| Crystal | Space group | Case | Functional | E_form [eV] |
|---|---|---|---|---|
| W3MoSSe7 | Cm | neutral vacant W site (next to 6 Se), 24-atom supercell, referenced to the pure elements | r2SCAN+D3(BJ) | 4.83 |